Simulation summary

formula, space group, system, functional, hole mass (harmonic mean over directions) [m_e], energy relative to the Pm order [meV/atom]
yttrium copper silver selenide (Y2CuAgSe4), C2/m, C2/m order with 100% unlike pairs, DFT (PBEsol), 0.328, 2.163